Crystal & Space group & Case & Functional & Result \\
\hline
MnAlB & C2/m & - & PBEsol+DMFT at 600 K with a fixed double counting & relative DMFT spectral weight of the magnetic ions at the poorer gap edge (taken as 0 for no gap or a gap set by a wide band) 0.00 %; site-averaged persistent magnetic moment μ_Mn in DMFT 0.23 Bohr magnetons \\
Zr2Fe3Ga & P63/mmc, hexagonal & - & r2SCAN+DMFT at 600 K with a fixed double counting & relative DMFT spectral weight of the magnetic ions at the poorer gap edge (taken as 0 for no gap or a gap set by a wide band) 0.00 %; site-averaged persistent magnetic moment μ_Fe in DMFT 1.07 Bohr magnetons \\
Fe3CoGa & Cm & - & PBEsol+DMFT at 600 K with a fixed double counting & relative DMFT spectral weight of the magnetic ions at the poorer gap edge (taken as 0 for no gap or a gap set by a wide band) 0.00 %; site-averaged persistent magnetic moment μ_Fe in DMFT 1.88 Bohr magnetons \\
TiFeAs & P-62m & u: 5.9, double counting: fixed, bands: pbesol, kelvin: 600 & PBEsol+DMFT at 600 K with U = 5.9 eV and a fixed double counting & relative DMFT spectral weight of the magnetic ions at the poorer gap edge (taken as 0 for no gap or a gap set by a wide band) 0.00 % \\
CrZrN2 & Pnma, orthorhombic & u: 5.7, j: 0.53, double counting: following, bands: pbesol, kelvin: 600 & PBEsol+DMFT at 600 K with U = 5.7 eV and J = 0.53 eV & relative DMFT spectral weight of the magnetic ions at the poorer gap edge (taken as 0 for no gap or a gap set by a wide band) 0.00 % \\
Sr4Nb3O10 & I4/mmm & - & PBEsol+DMFT at 600 K & relative DMFT spectral weight of the magnetic ions at the poorer gap edge (taken as 0 for no gap or a gap set by a wide band) 0.00 % \\
V3AlC2 & P63/mmc, hexagonal & - & r2SCAN+DMFT at 600 K with a fixed double counting & relative DMFT spectral weight of the magnetic ions at the poorer gap edge (taken as 0 for no gap or a gap set by a wide band) 0.00 % \\
Ni6InPb & P4/mmm, tetragonal & - & r2SCAN+DMFT at 600 K with a fixed double counting & relative DMFT spectral weight of the magnetic ions at the poorer gap edge (taken as 0 for no gap or a gap set by a wide band) 0.00 % \\